cyclo[CCCCHCH(O)CH]_ads → cyclo[CCCCCH(O)CH]_ads + H_ads at the molybdenum (110) surface | harmonic transition-state theory on r2SCAN+rVV10//rev-vdW-DF2 (remark: the same calculation in rev-vdW-DF2 missed its lab check on barriers) | log₁₀ of the forward rate constant kf (s⁻¹) at 200 °C: 6.2 | log₁₀ of the forward rate constant kf (s⁻¹) at 300 °C: 7.4 | log₁₀ of the forward rate constant kf (s⁻¹) at 400 °C: 8.2 | log10 of the reverse rate coefficient in s⁻¹ per surface site at 300 °C, for unit coverages of the reacting species: 4.0
amorphous Al2O3 surface bearing 7.2 OH groups per nm², reaction C4H4N* + H2 → pyrrole + H* at a full inhibitor layer of pyrrole (bound by pyrrole + OH* → C4H4N* + H2O; 2.7 per nm²), slab cell with a surface area of 1.11 nm² | optB88-vdW//r2SCAN+rVV10 (remark: r2SCAN+rVV10 missed its lab check on layers' densities and losses; a higher saddle may lie on the way; one patch of a glass that a learned potential made; the slab has a lower form) | transition-state energy relative to the adsorbed state: 1.85 eV | transition-state level, with the zero of energy at the separated reactants: 1.72 eV
tetragonal (P42/nmc) HfO2 with Ce on 6.25% of the cation sites, clamped to the polar phase's (111) plane at 0% biaxial strain, in its own lowest orientation, one quasi-random Hf30Ce2O64 cell | LDA (remark: not checked against measurements) | ε∞ (mean): 5.40
Al0.67Sc0.33N (wurtzite), Mg content 8.33% and Si content 8.33% of cation sites, cell and ions relaxed to zero stress, single Al24Sc16Si4Mg4N48 SQS cell | r2SCAN (remark: the same calculation in r2SCAN+rVV10 missed its lab check) | in-plane optical dielectric constant (perpendicular to c): 4.97 | electronic contribution-only relative permittivity ε∞,33, 3 ∥ c: 5.22
amorphous InGaZnO4 with a low mass density of 4.75 g cm⁻³, O atom (bonded to 1 In and 2 Ga; 2.97 Å from the defect) at an O vacancy (charge 0; the missing O was bonded to 1 In and 2 Zn; nearest metals In at 2.0 Å, Zn at 2.2 Å, Zn at 2.6 Å, Ga at 3.1 Å and Ga at 3.3 Å) | r2SCAN (remark: such values missed their lab check; a learned potential made the glass; includes a lasting rearrangement of the glass) | C_Q(¹⁷O): -5.13 MHz | quadrupole asymmetry parameter η: 0.74
acetylacetone (enol) adsorbed on a free monolayer of h-BN, coverage 0.74 per nm², intact | ωB97M-V//r2SCAN+rVV10 (remark: not checked against measurements) | adsorption energy E_ads (negative = exothermic): -0.63 eV
(0001)-oriented alpha-quartz SiO2 substrate with 9.7 geminal surface hydroxyls per nm², ordered monolayer of the aminosilane C8H21NSi (O-H* + R-SiMe2(NMe2) → O-SiMe2R* + HNMe2, R = butyl) | r2SCAN+rVV10 on rev-vdW-DF2 geometries (remark: not checked against measurements; a small difference, which magnifies errors) | ΔE per added molecule (1.95 → 2.44 molecules/nm², ΔE < 0 favorable): -0.8 eV | ΔE per added molecule (2.44 → 3.25 molecules/nm², ΔE < 0 favorable): 0.3 eV
the reaction Ru(CH3)(CO)2* → Ru(CH3)(CO)* + CO* on Ru(0001) | rev-vdW-DF2 (remark: this method puts whole depositions too far uphill) | reaction energy for separately adsorbed reactants and products: -0.21 eV